DFT results

| formula | theory | most stable charge state for E_F at midgap [e] | largest stable q (signed) [e] | lowest stable charge state [e] |
|---|---|---|---|---|
| Re adatom on free-standing monolayer 2H-WSe2 | hybrid DFT (HSE06) | 0.00 | 1 | -1 |